Calculated properties

Task: estimate the r²SCAN result for A15 trimolybdenum silicide.
Answer: net spin moment 0.00 μB per atom